DFT results

Q: What does DFT-r2SCAN give for Th2NiSi3 [P-6m2]?
A: The total magnetic moment per atom is 0.00 μB per atom.

Task: estimate the DFT-r2SCAN result for TiIn [#123].
Answer: total magnetic moment per atom 0.00 μB per atom

Q: What does DFT-r2SCAN give for La₇Rh₅ [#8]?
A: The total magnetic moment per atom is 0.00 μB per atom.

Q: What does vdW-DF-cx give for SrGe2 [P-3m1]?
A: The total magnetic moment per atom is 0.00 μB per atom.

Task: estimate the DFT-r2SCAN result for CrTaO₄ [#109] (remark: the magnetic order is undecided).
Answer: total magnetic moment per atom 0.50 μB per atom

Task: estimate the DFT-r2SCAN result for GaAlSeS₂ [#9].
Answer: total magnetic moment per atom 0.00 μB per atom

Task: estimate the HSE06+D3 result for ZnCrO₄ [#63].
Answer: total magnetic moment per atom 0.00 μB per atom

Q: What does DFT-HSE06 give for CsSn2(AsO4)3 [R-3c]?
A: The total magnetic moment per atom is 0.00 μB per atom.

Task: estimate the DFT-r2SCAN result for Ho₂Ir₂Al [#71] (remark: 4f moments left out).
Answer: total magnetic moment per atom 0.00 μB per atom

Task: estimate the DFT-r2SCAN result for Mg₂HgS₃ [#43].
Answer: total magnetic moment per atom 0.00 μB per atom

Task: estimate the r²SCAN+U result for CaCr₃(P₂O₇)₂ [#14].
Answer: total magnetic moment per atom 0.00 μB per atom

Task: estimate the DFT-r2SCAN result for LuFeC₂ [#38] (remark: the magnetic order is undecided).
Answer: total magnetic moment per atom 0.42 μB per atom

Task: estimate the DFT-HSE06 result for WOI2Br [C2/m] (remark: the magnetic order is undecided).
Answer: total magnetic moment per atom 0.00 μB per atom

Q: What does DFT-r2SCAN give for Pt₈Ga₂As [#123]?
A: The total magnetic moment per atom is 0.00 μB per atom.

Task: estimate the DFT-HSE06 result for Li₂GaAlS₄ [#82].
Answer: total magnetic moment per atom 0.00 μB per atom

Q: What does DFT-r2SCAN give for Zr₄FePt [#97]?
A: The total magnetic moment per atom is 0.37 μB per atom.

Q: What does DFT-r2SCAN give for Fe₂Ge [#189]?
A: The total magnetic moment per atom is 1.48 μB per atom.

Q: What does r²SCAN+U give for Zn2Ti3O8 [P63mc]?
A: The total magnetic moment per atom is 0.00 μB per atom.

Task: estimate the DFT-HSE06 result for BaCu₂GeS₄ [#152].
Answer: total magnetic moment per atom 0.00 μB per atom

Task: estimate the DFT-HSE06 result for YTa₇O₁₉ [#188].
Answer: total magnetic moment per atom 0.00 μB per atom

Task: estimate the DFT-r2SCAN result for Cu₂HgSiTe₃S [#8].
Answer: total magnetic moment per atom 0.00 μB per atom

Task: estimate the r²SCAN+rVV10 result for BaHgS₂ [#26].
Answer: total magnetic moment per atom 0.00 μB per atom

Q: What does DFT-r2SCAN give for ScGa₂ [#65]?
A: The total magnetic moment per atom is 0.00 μB per atom.

Task: estimate the DFT-r2SCAN result for FeCo₃Ge [#63].
Answer: total magnetic moment per atom 1.51 μB per atom